With r2SCAN meta-GGA, we obtain for a (0001)-oriented surface of NdThB₂CN₃ (R32, rhombohedral) (remark: may be polar) a surface energy of 1.48 J/m^2.

Calculations on a (30-32)-oriented surface of Ni₆P₂S (P-62m, hexagonal) (spin-unpolarized) with r2SCAN+rVV10 yield a surface energy of 0.94 J/m^2.

Calculations on the (01-15) surface of BaSrSb2O6 (R3) with r2SCAN meta-GGA yield a surface energy of 0.36 J/m^2.

With r2SCAN+rVV10, we obtain for a (111)-oriented surface of Y₂Sc₂O (P4/mmm, tetragonal) a surface energy of 1.36 J/m^2.

Calculations on the (301) surface of Zr4TiGe3 (I4/mcm) with r2SCAN meta-GGA yield a surface energy of 1.89 J/m^2.

Calculations on the (101) surface of NaTl4In5Se10 (I4/mcm) with r2SCAN+rVV10 yield a surface energy of 0.40 J/m^2.

With r2SCAN+rVV10, we obtain for the (10-17) surface of Ba3Sc4O9 (R-3) a surface energy of 1.32 J/m^2.

With r2SCAN meta-GGA, we obtain for the (331) surface of Pb2Lu2O7 (Fd-3m) (remark: may be polar) a surface energy of 1.02 J/m^2.

With r2SCAN meta-GGA, we obtain for the (10-13) surface of LaZr2N3 (P-3m1) a surface energy of 1.45 J/m^2.

Calculations on the (201) surface of PtGeTe (P213) with r2SCAN meta-GGA yield a surface energy of 0.96 J/m^2.

With r2SCAN meta-GGA, we obtain for a (111)-oriented surface of ScCu₂₄Al₇ (Fm-3m, cubic) a surface energy of 1.74 J/m^2.

Calculations on a (110)-oriented surface of Sc₅Se₆S₂ (P4₃32, cubic) with r2SCAN+rVV10 yield a surface energy of 0.66 J/m^2.

With r2SCAN meta-GGA, we obtain for a (111)-oriented surface of TiTa₃Si₂ (Cmmm, orthorhombic) a surface energy of 2.62 J/m^2.

With r2SCAN+rVV10, we obtain for the (10-1) surface of Ba2HfSnS6 (P21/c) a surface energy of 0.52 J/m^2.

Calculations on a (0001)-oriented surface of Ti₅Ta₂Si₂N₁₀ (R-3m, rhombohedral) with r2SCAN meta-GGA yield a surface energy of 0.06 J/m^2.

Calculations on a (10-11)-oriented surface of Si₂AsH₄ (R-3, rhombohedral) with r2SCAN meta-GGA yield a surface energy of 0.20 J/m^2.